HSE06 ΔSCF on r2SCAN geometries run on amorphous InGaZnO_x (In/Ga/Zn molar ratio 4/2/3), nearest metal to an H on metal at an O vacancy holding one H (charge -1; with two electrons trapped on metals) (remark: not checked against measurements; a learned potential made the glass; most sites may ionize in a larger cell; most sites are probably less stable than at charge +1) finished: site-to-site variation (1σ) in the Zn 2p core-level shift across the 8 sites where the atom in question is Zn = 0.21 eV
B2GP-PLYP-D3(BJ)//ωB97X-D3(BJ) run on process e⁻ + Nb(CF3)Cl4 → NbCl4⁻ + CF3 (DEA, gas phase) (remark: not checked against measurements) finished: minimum energy thermochemically required for the reaction at 0 K = -0.96 eV
r2SCAN+rVV10 run on SnF4 (bulk) in I4/mmm, etch reaction SnF4(s) + 2 C2H6(g) → SnF2(C2H5)2(g) + 2 HF(g) finished: overall reaction energy per atom removed = 3.21 eV
r2SCAN run on extra Ag atom in organosilicate glass (SiCOH) with CH2 as a quarter of its bridges, 0 charge state, average over supercells (remark: the glass is a bond-switching model) finished: Ag Bader charge, transition-state configuration of migration = 0.09 e, total magnetisation at the diffusion saddle point = 1 Bohr magnetons, closest-atom distance from Ag in the transition-state configuration for migration = 2.13 angstrom, host strain energy at the saddle point of the hop = 0.11 eV